SiGe in Cm by r²SCAN -> B_0 86 GPa
Co3FeMnNi3 in No. 25 by PET-OMat-S (machine-learned potential) -> B_0 171 GPa